Task: estimate the transition-state theory on optB88-vdW//r2SCAN+rVV10 result for RuO4 adsorbed on a full inhibitor layer of HCOOH (bound by HCOOH → CHO2* + ½ H2; 7.6 per nm²) on bare Ru(0001) (1.57 nm² cell) (remark: not checked against measurements; with estimated vibrations).
Answer: Arrhenius parameter Ea of molecular desorption at 250 °C 1.18 eV, log10 of the molecular desorption rate constant in s⁻¹ at 150 °C 3.1, log10 of the molecular desorption rate constant in s⁻¹ at 250 °C 5.8 and log10 of the molecular desorption rate constant in s⁻¹ at 350 °C 7.6

Task: estimate the r2SCAN ΔSCF on r2SCAN+rVV10 geometries result for a Si atom (in C3H9Si; bonded to 3 C, and to O of the surface) of the adsorbed product of the step O-H* + SiMe3(NMe2) → O-SiMe3* + HNMe2 on amorphous Al₂O₃ with a surface OH density of 7.2 nm⁻² (adsorption density 0.90 nm⁻²) (remark: its lab check passed, but had no case like this; one small patch, and a learned potential made the glass; the surface is metastable, as it has a lower form; the product may have lower forms).
Answer: Si 2p3/2 core-electron binding energy (CEBE) from the adsorbate-free substrate's vacuum level on a scale anchored to one measured line 105.22 eV

Task: estimate the PBEsol on r2SCAN+rVV10 geometries result for a free-standing (111) slab of polar orthorhombic (Pca21) ZrO₂ with 5 cation layers (polar axis ∥ c, H₂O adsorbed on both sides (3 per side per 46 Å² cell), the positive side losing 1 H⁺ per cell to the negative side) (remark: not checked against measurements; sensitive to the arrangement of H).
Answer: E_vac(P+ face) − E_vac(P− face) -0.43 eV

Task: estimate the ωB97M(2)//PBE0-D3(BJ) result for gaseous Co(dmae)2 (dmae: 2-dimethylaminoethoxo).
Answer: energy of the quartet relative to the doublet 68.8 kJ/mol

Q: What does BEEF-vdW on rev-vdW-DF2 geometries give for an ordered monolayer of the carboxylic acid C19H38O2 (R-COOH → RCOO* + ½ H2, R = octadecyl) on bare W(110) (4.72 molecules per nm², 1 per cell) (remark: not checked against measurements)?
A: The reaction energy per molecule relative to the uncoated surface and gas-phase molecules (negative = favorable) is -3.18 eV and the work function of the bare surface is 5.07 eV.

Q: What does ωB97X-D3(BJ) give for gaseous Se(OH)(OMe)⁺ (doublet, cation of: hydroxo(methoxo)selenium)?
A: The charge on the Se atom from Hirshfeld population analysis (HPA) is 0.73 e, the q_Hirshfeld(OH) is 0.09 e, the Hirshfeld (stockholder) charge of coordinated methoxide is 0.18 e, the Hirshfeld ρs(Se) is 0.65, the Hirshfeld spin density on the hydroxide ligand is 0.14 and the Hirshfeld spin population on the methoxy ligand is 0.21.

Q: What does r2SCAN + spin-orbit coupling + Boltzmann transport with a constant mean free path give for La3 N6 V2 [I4/mmm, No. 139] (relaxed using the r2SCAN functional) (remark: the same calculation in r2SCAN missed its lab check; so anisotropic that a polycrystal's value can lie far from the mean)?
A: The normal Hall coefficient at 295 K (low field along a, negative for n-type conduction) is -20.4 ×10⁻¹⁰ m³/C, the ordinary weak-field Hall coefficient at 295 K with the field along the c axis (negative for electron-like carriers) is -6.25 ×10⁻¹⁰ m³/C and the ordinary ⟨RH⟩ (295 K, B → 0, orientation average) is -15.7 ×10⁻¹⁰ m³/C.

Task: estimate the r2SCAN meta-GGA result for the 12 non-hydroxyl O atoms (those within 4 Å of the defect) at interstitial H (charge -1; as a hydroxyl; nearest metals Zn at 2.6 Å, Zn at 2.6 Å, Ga at 2.6 Å, Ga at 2.6 Å and In at 2.9 Å) in a-In–Ga–Zn–O with cation ratio In:Ga:Zn = 1:1:2 (remark: not checked against measurements; a learned potential made the glass; metals trap two of the electrons, and in HSE06 such forms are almost never as stable as charge +1; includes a lasting rearrangement of the glass; without the cell's charged background, about 0.2 eV higher per unit of positive charge).
Answer: mean O 1s binding energy shift in the initial-state approximation, relative to the same atoms without the defect -0.21 eV

Task: estimate the ωB97M-V//ωB97X-D3(BJ) result for F atom loss from gas-phase IrHF₂⁻ to give IrHF⁻ (remark: not checked against measurements).
Answer: dissociation energy at 0 K 4.55 eV

Q: What does r2SCAN with HSE06 band edges give for the S_As defect in zinc blende GaAs [F-43m, No. 216] (at the chemical-potential limit giving the lowest formation energy, Δμ(S) = -1.55 eV, Δμ(As) = -0.9 eV (elemental references)) (remark: not checked against measurements)?
A: The formation energy (charge +1, Fermi level at VBM) is -0.17 eV and the defect formation energy E^f for a mid-gap Fermi level is 0.51 eV.

Q: What does B2GP-PLYP-D3(BJ)//ωB97X-D3(BJ) give for electron-impact ion-pair formation from gas-phase HfF₃(NH₂) giving HfF₂(NH₂)⁺ and F⁻ (remark: not checked against measurements)?
A: The thermochemical reaction threshold ΔE(0 K) is 10.74 eV.

Task: estimate the HSE06 on r2SCAN+rVV10 geometries result for yttrium-doped wurtzite AlN, 8.33% of cation sites, column-ordered along the c direction (free of stress, Al₄₄Y₄N₄₈ per cell, easiest unconstrained route found for 180° polarization switching in 48 formula units).
Answer: calculated bandgap energy (at the transition state) 4.7 eV

Task: estimate the r2SCAN+rVV10 result for substitutional Y on the Al site at the 180° domain wall lying in the (10-10) plane of wurtzite AlN (IDB* (zigzag) domain wall, total defect charge q = 0, one per 93 Å² of wall area, no bowing or kinks during wall motion) (remark: not checked against measurements).
Answer: ΔE‡ of the domain-wall step through the defect, easier direction 3.250 eV, barrier to the wall stepping through the defect in the less favorable direction 3.400 eV, overall migration barrier of the domain wall past the defect in the easier direction 3.339 eV, overall DW propagation barrier across the defect site (harder direction) 3.400 eV and domain-wall motion barrier without the defect, for the same wall area 3.109 eV

Q: What does r2SCAN meta-GGA give for an O atom (bonded to 1 Ga and 2 Zn; to 1 Ga and 3 Zn without the defect; 1.64 Å from the defect) at interstitial H (charge -1; as a hydroxyl; nearest metals Ga at 2.3 Å, Ga at 2.5 Å, Ga at 2.6 Å, Zn at 3.1 Å and Zn at 3.1 Å) in amorphous Ga-Zn oxide (Ga:Zn = 1:2) (remark: not checked against measurements; a learned potential made the glass; metals trap two of the electrons, and in HSE06 such forms are almost never as stable as charge +1; without the cell's charged background, about 0.2 eV higher per unit of positive charge; with the core hole its sign may differ)?
A: The initial-state O 1s core-level shift (CLS) from the mean O binding energy in the defect-free film is -0.27 eV and the change in the atom's initial-state O 1s binding energy on introducing the defect is -1.31 eV.

Q: What does HSE06 hybrid DFT give for Al on Ga's site near the interface of amorphous Al2O3 on amorphous InGaZnO4 (2.2 Å into the amorphous InGaZnO4 from interface 1) (remark: one site in one model; a metastable level; includes a wider rearrangement of the stack; this method missed its lab check)?
A: The trap energy ET − EV for the +2/+1 transition, with respect to the a-InGaZnO₄ valence band is 1.88 eV and the trap energy ET − EV for the +1/0 transition, with respect to the a-InGaZnO₄ valence band is 0.89 eV.

Q: What does ωB97X-D3(BJ) give for gaseous InH2(NHMe)⁺ (doublet, cation of: dihydrido(methylamido)indium)?
A: The zero-point vibrational energy (ZPVE) is 1.764 eV.

Task: estimate the r2SCAN meta-GGA result for ZrB2 [P6/mmm] (AlB2-type structure, in shear on (10-10) along [-12-10], other stresses relaxed).
Answer: length of the most stretched B–B bond at 0% shear strain 1.829 Å, length of the most stretched B–B bond at 1.4% shear strain 1.843 Å, length of the most stretched B–B bond at 3.5% shear strain 1.865 Å, length of the most stretched B–B bond at 7% shear strain 1.906 Å, length of the most stretched B–B bond at 10.5% shear strain 1.954 Å and length of the most stretched B–B bond at 14% shear strain 2.018 Å

Q: What does rev-vdW-DF2 give for pseudomorphic zinc on gold (111) (remark: the same calculation in r2SCAN+rVV10 missed its lab check on wetting)?
A: The energy cost per film atom of growing monolayer 1 from strain-free bulk metal (negative when wetting is favoured) is -0.12 eV, the ΔEf (ML 2) per atom vs. unstrained bulk metal is -0.02 eV, the ΔEf (ML 3) per atom vs. unstrained bulk metal is -0.02 eV, the first-monolayer wetting energy per unit area relative to the bulk metal (negative = wetting) is -0.26 J/m2, the mean adatom binding energy in the first ML, gas-phase atom reference (positive = bound) is 1.22 eV and the E_buried − E_overlayer per film atom, for the first monolayer under the top substrate layer is -0.24 eV.

Task: estimate the optB88-vdW//rev-vdW-DF2 result for AlH(N(CH₃)₃)* → AlH* + N(CH₃)₃* on the Mo(110) surface (remark: this method puts whole depositions too far uphill).
Answer: ΔE_rxn (species adsorbed separately) 0.43 eV

Task: estimate the rev-vdW-DF2 result for the reaction Ir(acac)(CO)2(g) + 3 H2O(g) → Ir(s) + 7 CO(g) + 13/2 H2(g) (acac: acetylacetonate) (remark: this method missed its lab check, putting depositions too far uphill).
Answer: E_elec(products) − E_elec(reactants) 9.52 eV, ΔG at 200 °C with each gas at 1 bar 1.69 eV, ΔG at 300 °C with each gas at 1 bar 0.40 eV and ΔG at 400 °C with each gas at 1 bar -0.89 eV

Task: estimate the r2SCAN meta-GGA result for polar orthorhombic (Pca21) HfO₂ with Al on 6.25% of the cation sites and F on 3.12% of the anion sites (unstressed, disorder represented by a single Hf₃₀Al₂O₆₂F₂ quasirandom cell) (remark: not checked against measurements).
Answer: mean electronic dielectric constant 4.56

Q: What does r2SCAN+rVV10 give for a freestanding (111)-oriented monoclinic Hf₀.₅Zr₀.₅O₂ (P21/c) thin film with a thickness of 5 cation layers (alternating Hf/Zr layers, coverage of 1 HCl per 49 Å² surface cell on each side) (remark: not checked against measurements)?
A: The γ_surf (mean of both faces, relative to the crystal and free HCl at 0 K) is 1.0 J/m2, the energy with respect to the bulk monoclinic (P21/c) phase and isolated HCl at 0 K is 296.4 meV per cation and the average adsorption energy E_ads per HCl molecule, referenced to the clean slab (negative if favourable) is -2.061 eV.

Q: What does r2SCAN meta-GGA give for LaIr3 [R-3m] (r2SCAN structure)?
A: The vF (Fermi-surface average) is 2.88 ×10⁵ m/s.

Q: What does r2SCAN with a full core hole give for an O atom (neighbours Ga at 1.81 Å (which has 4 O), Zn at 1.88 Å (4 O), Zn at 1.91 Å (4 O); 2.96 Å from the defect) at an O vacancy (charge +2; the missing O was bonded to 1 Ga and 3 Zn; nearest metals Zn at 2.0 Å, Zn at 2.5 Å, Zn at 2.7 Å, Ga at 2.8 Å and Ga at 3.1 Å) in a-In–Ga–Zn–O with cation ratio In:Ga:Zn = 1:3:6 (smeared by 1 eV, energy axis anchored to the peak position measured for ZnO) (remark: not checked against measurements; a learned potential made the glass; includes a lasting rearrangement of the glass)?
A: The O K-edge XANES peak height (absolute cross section, peak 1 of 3) is 0.92 Mb, the O K-edge absorption cross section at the 2nd of 3 peaks is 0.80 Mb and the O K-edge XAS peak height (absolute cross section, 3rd of 3 peaks) is 0.53 Mb.

Task: estimate the PBEsol on HSE06 geometries result for Mg_Hf–V_O in m-HfO₂ (charge -1, spin 1/2, on the O site with 3 Hf at a mean 2.08 Å, about C1 symmetry, nucleus: O with 3 Hf at 2.08 to 2.21 Å and 1 Mg at 2.33 Å, 4.43 Å from the atom with the most spin).
Answer: ¹⁷O Fermi contact term -13.8 MHz, A_dip(¹⁷O) (A∥ = A_iso + 2A_dip) -3.85 MHz, ¹⁷O CQ 1.38 MHz and Voronoi spin population of the atom 0.050 electrons

Task: estimate the ωB97M-V//ωB97X-D3(BJ) result for the EI fragmentation Ir(SiH₃)(CO) + e⁻ → [SiH₃]⁺ + Ir(CO) + 2e⁻ (gas phase) (remark: not checked against measurements; includes a large, rough spin-orbit shift).
Answer: thermochemical reaction threshold ΔE(0 K) 10.69 eV

Task: estimate the rev-vdW-DF2//r2SCAN+rVV10 result for HNMe2 adsorbed on bare amorphous InGaZnO4 (coverage 0.86 per nm², intact) (remark: not checked against measurements; one small patch, and a learned potential made the glass).
Answer: adsorbate binding energy Eb (more negative = stronger binding) -1.74 eV

Task: estimate the ωB97X-D3(BJ) result for gaseous CI3 (name: triiodomethyl radical).
Answer: ω_1 (harmonic, 6 modes in ascending order) 86 1/cm, ω_2 (harmonic, 6 modes in ascending order) 109 1/cm, ω_3 (harmonic, 6 modes in ascending order) 109 1/cm, ω_4 (harmonic, 6 modes in ascending order) 215 1/cm, ω_5 (harmonic, 6 modes in ascending order) 783 1/cm and ω_6 (harmonic, 6 modes in ascending order) 783 1/cm

Task: estimate the ωB97M(2)//PBE0-D3(BJ) result for the gas-phase reaction GeHI3 → GeHI2 + I.
Answer: reaction enthalpy for bond cleavage at 298 K 249.1 kJ/mol

Task: estimate the DFT (PBEsol) result for the band of the rock of CH3 bonded to N (the 3rd highest in wavenumber of 4 such; one mode per cell) at the reacting site after the step O-H* + SiMe2(NMe2)2 → O-SiMe2(NMe2)* + HNMe2 on α-cristobalite SiO₂(101) with a single-silanol density of 4.9 nm⁻² (simulation cell of 1.6 nm²) (remark: such values missed their lab check in r2SCAN+rVV10; the product may have lower forms).
Answer: harmonic vibrational frequency 1064 1/cm

Q: What does r2SCAN+rVV10 give for the reaction Si-H + H2O → Si-OH + H2 of one molecule with one Si-H bond in hydrogenated amorphous silicon, with 10% H (modelled as H12Si108) (at one 1.49 Å bond picked as typical, with the attacked Si bonded to H at 1.49, H at 1.49, Si at 2.30 and Si at 2.30 Å, and the leaving H to 1 Si, in the product) (remark: a learned potential made the glass)?
A: The separation between the Si under attack and the incoming molecule's O is 1.66 Å.

Task: estimate the rev-vdW-DF2 result for Al(CH₂CHCH₂)I₂ on the mixed aluminum/cobalt-terminated CoAl (110) surface (remark: an adsorbate has partly split; close to its periodic image, so may depend on the cell's size; some starts fell apart, so it may be short-lived).
Answer: smallest bond length between I of the adsorbate and Al of the surface 3.02 Å, maximum C-C bond length within the adsorbate 1.55 Å, intra-adsorbate C–H bond length 1.16 Å, intra-adsorbate Al–C bond length 2.02 Å and intra-adsorbate Al–I bond length 3.08 Å